With DFT-PBEsol, we obtain for Co3PtSi8 (Pm-3m) a mean atomic volume of 13.3 A^3/atom.
With DD-RSH-CAM, we obtain for MgAl2TiO6 (R3) (-1.2% uniaxial strain along [0001]) a calculated direct band gap of 7.291 eV.
With r²SCAN0, we obtain for CuAu5As2 (I4/mmm) (remark: doubtful: it includes the strain energy of another functional's geometry) an energy of mixing ΔE_mix (reference states: Cu3As and Au3As, both in space group Pm-3m) of -4.134 meV atom⁻¹.
Calculations on L12 Pt3Sn (Pm-3m) with DFT-HSE06 (remark: without LO-TO splitting) yield a highest phonon wavenumber at q = 0 (without LO–TO splitting) of 175 cm⁻¹.
Calculations on chalcopyrite ZnGeP2 (I-42d) (-0.5% biaxial strain in the (001) plane) with DFT-PBEsol yield an E(ε) − E(0) of 0.417 meV atom⁻¹ and a mean in-plane stress σ∥ (positive = tensile) of -0.683 GPa.
With MACE-MPA-0 (machine-learned potential), we obtain for CaF2-type NiSi2 (remark: without LO-TO splitting) a highest phonon wavenumber at q = 0 (without LO–TO splitting) of 269 cm⁻¹.
With EV93, we obtain for In3GaTeSe3 (Pm) a mean clamped-ion dielectric constant of 10.63 and an isotropically averaged refractive index n(λ → ∞) of 3.261.
Calculations on Zn3CdHg2Se4Te2 (Cm) with Stillinger-Weber (force field) yield a G_VRH of 22.87 GPa, a polycrystalline Young's modulus (Hill) of 60.76 GPa, a maximum zone-centre vibrational frequency of the computational cell of 310.9 cm⁻¹, an energy of mixing ΔE_mix (reference states: Cd2HgSe2Te and Zn2HgSe2Te, both in space group P3m1) of 6.481 meV atom⁻¹, a Hill-averaged Poisson ratio of 0.328 and a polycrystalline P-wave velocity of 3.679 km s⁻¹.